Computed values

With hybrid DFT (HSE06), we obtain for the complex formed by F replacing O and the O vacancy in α-aluminum oxide (net spin 0 μB at charge +3 and 1 μB at charge +2, in a metastable form at charge +2) (remark: the pair isn't bound at some charges; such energies were too low in their lab check) a vertical emission energy if radiative (electron capture at charge +3) of 2.71 eV, a vertical photoionization energy (electron release from charge +2) of 6.14 eV, a vertical emission energy if radiative (hole capture at charge +2) of 1.97 eV and a vertical photoionization energy (hole release from charge +3) of 5.40 eV.
With HISS, we obtain for missing O atom near the interface of amorphous Y$_2$O$_3$ with amorphous SiO$_2$ (1.7 Å into the amorphous Y2O3 from interface 1, at a site bonded to 4 Y) (remark: one site in one model; not converged with the cell's size; a lower structure may be missing; the same calculation in HSE06 missed its lab check) a transition level above valence band of amorphous Y2O3 (+2/0) of 4.76 eV.